Computed values

Ni5Ga4Al(110) surface (space group P4/mmm, #123), d_slab = 4.1 Å; DFT-r2SCAN; vacuum work function 4.85 eV
CaNiGe(100) surface (space group P4/nmm, #129), d_slab = 10.3 Å; DFT-PBEsol; vacuum work function 3.34 eV
LaScP2, (11-20) film, about 12 Å thick (on the ordered crystal's own axes); DFT-PBEsol; vacuum work function 3.65 eV
La3Bi2Se (space group P-3m1), (10-10) surface, 11.7 Å film; DFT-PBEsol; vacuum work function 3.16 eV
Ti2VFe(110) surface (space group P4/mmm, #123), d_slab = 4.1 Å; HSE03; vacuum work function 4.12 eV
Nb4W3Mo2 (space group P-3m1), (10-10) surface, 3.9 Å film; DFT-HSE06; vacuum work function 4.09 eV
Ir2ZnGa(110) surface (space group P4/mmm, #123), d_slab = 6.4 Å; DFT-r2SCAN; vacuum work function 4.96 eV
Sc2RuSn, (110) film, about 9 Å thick (on the ordered crystal's own axes), with Rh for the outermost Ru; DFT-HSE06; vacuum work function 3.83 eV
Mg2Y(001) surface (space group I41/amd, #141), d_slab = 13.8 Å; DFT-r2SCAN; vacuum work function 3.03 eV
ZrCu2Zn (space group Fm-3m), (110) surface, 10.8 Å film; DFT-r2SCAN; vacuum work function 4.00 eV
Sr2P (space group R-3m), (11-20) surface, 4.5 Å film; vdW-DF; vacuum work function 1.76 eV
Ba3Sr2Ca(100) surface (space group Cmmm, #65), d_slab = 16.6 Å; DFT-PBEsol; vacuum work function 2.50 eV